Computed values

Task: estimate the HSE06 result for Hf3As4 (#220).
Answer: theoretical band gap 0.00 eV

Task: estimate the r²SCAN+D3(BJ) result for C2H6Zn (P21/c) (at 1 GPa) (remark: without LO-TO splitting).
Answer: highest Γ-point phonon frequency 3123 cm⁻¹

Task: estimate the MACE-MPA-0 (machine-learned potential) result for SrMgAuGa (#160).
Answer: E_form -0.46 eV/atom

Q: What does SOGGA give for AuAlSeTe (#24) (remark: doubtful: it includes the strain energy of another functional's geometry)?
A: The E_form is -0.24 eV/atom.

Q: What does SevenNet-0 (machine-learned potential) give for PdPtNi2 (#123)?
A: The VRH shear modulus G is 58.26 GPa, the E_Hill is 159.7 GPa, the elastic modulus C11 is 257.8 GPa, the elastic modulus C12 is 175.1 GPa, the elastic modulus C13 is 192.2 GPa and the elastic modulus C33 is 221.3 GPa.

Task: estimate the HSE06 result for BaNiPF (#129).
Answer: density of states within about 0.2 eV of the Fermi energy 0.286 states/eV per atom

Q: What does PBEsol give for Ag2In2Se3Te (#5)?
A: The mean atomic volume is 28.6 Å³/atom.

Task: estimate the WC result for KTlI2 (#160) (+1.5% uniaxial strain parallel to [11-20]).
Answer: lowest optical phonon frequency at Γ (imaginary shown as negative) 46.41 cm⁻¹